{"formula": "MgAuGa", "sg": "P6̄2m, hexagonal", "xc": "DFT-r2SCAN", "Au–Ga nearest-neighbor distance [Å]": 2.66, "Mg–Au nearest-neighbor distance [Å]": 2.81}
{"formula": "Pb(NH₃)₂F₂", "sg": "C2/m, monoclinic", "xc": "r2SCAN+rVV10", "N–H nearest-neighbor distance [Å]": 1.02, "H–F nearest-neighbor distance [Å]": 1.90, "Pb–F nearest-neighbor distance [Å]": 2.45}